When an adsorbed Cu monomer on a pseudomorphic Al double layer on Ru(0001) is calculated with transition-state theory on PBEsol with r2SCAN+rVV10's prefactor (remark: not checked against measurements; the adatom is metastable, as it's lower once it enters or rearranges the surface; the added element's arrangement is assumed; only a scale, as the barrier is under 3 kT), the single-path hopping rate in the most favourable direction at 25 °C is 2.6e+12 s⁻¹, the single-path hopping rate in the most favourable direction at 100 °C is 2.6e+12 s⁻¹, the single-path hopping rate in the most favourable direction at 250 °C is 2.6e+12 s⁻¹ and the single-path hopping rate in the most favourable direction at 400 °C is 2.6e+12 s⁻¹.
We ran transition-state theory on r2SCAN+rVV10 on a Pt adatom on Cu(100) (remark: this method missed its lab check on barriers) and found that its single-path hopping rate in the most favourable direction at 25 °C is 1.5e-05 s⁻¹, its single-path hopping rate in the most favourable direction at 100 °C is 0.044 s⁻¹, its single-path hopping rate in the most favourable direction at 250 °C is 390 s⁻¹ and its single-path hopping rate in the most favourable direction at 400 °C is 60000 s⁻¹.
When a single Ag adatom on a (1×1) Ag monolayer on W(110) is calculated with transition-state theory on RPBE with r2SCAN+rVV10's prefactor (remark: not checked against measurements; the clean slab's structure differs between functionals; the added element's arrangement is assumed; only a scale, as the barrier is under 3 kT), the single-path hopping rate in the most favourable direction at 400 °C is 8.7e+10 s⁻¹.
We ran transition-state theory on RPBE with r2SCAN+rVV10's prefactor on a Ru adatom on Ta(100) (remark: the same calculation in r2SCAN+rVV10 missed its lab check on barriers) and found that its single-path hopping rate in the most favourable direction at 25 °C is 8.1e-20 s⁻¹, its single-path hopping rate in the most favourable direction at 100 °C is 1.8e-13 s⁻¹, its single-path hopping rate in the most favourable direction at 250 °C is 3.1e-06 s⁻¹ and its single-path hopping rate in the most favourable direction at 400 °C is 0.032 s⁻¹.
When one adsorbed Ru atom on a (0001)-oriented Co substrate compressed by 3% along both in-plane directions is calculated with transition-state theory on RPBE (remark: not checked against measurements), the single-path hopping rate in the most favourable direction at 25 °C is 4.2e+10 s⁻¹ and the single-path hopping rate in the most favourable direction at 100 °C is 9e+10 s⁻¹.
When an isolated copper adatom on the (111) surface of iridium subjected to 1.5% tensile biaxial strain is calculated with transition-state theory on RPBE with r2SCAN+rVV10's prefactor (remark: not checked against measurements), the single-path hopping rate in the most favourable direction at 25 °C is 1e+10 s⁻¹, the single-path hopping rate in the most favourable direction at 100 °C is 3e+10 s⁻¹ and the single-path hopping rate in the most favourable direction at 250 °C is 1e+11 s⁻¹.
When a Ti adatom on Ag(111) is calculated with transition-state theory on r2SCAN+rVV10 (remark: this method missed its lab check on barriers; only a scale, as the barrier is under 3 kT), the single-path hopping rate in the most favourable direction at 25 °C is 6.3e+11 s⁻¹, the single-path hopping rate in the most favourable direction at 100 °C is 7.7e+11 s⁻¹, the single-path hopping rate in the most favourable direction at 250 °C is 9.7e+11 s⁻¹ and the single-path hopping rate in the most favourable direction at 400 °C is 1.1e+12 s⁻¹.
When a single Cu adatom on Ag(1 ML, pseudomorphic)/Mo(110) is calculated with transition-state theory on r2SCAN+rVV10 (remark: not checked against measurements; the clean slab's structure differs between functionals; the added element's arrangement is assumed), the single-path hopping rate in the most favourable direction at 25 °C is 3.6e+07 s⁻¹, the single-path hopping rate in the most favourable direction at 100 °C is 3.3e+08 s⁻¹, the single-path hopping rate in the most favourable direction at 250 °C is 4.2e+09 s⁻¹ and the single-path hopping rate in the most favourable direction at 400 °C is 1.7e+10 s⁻¹.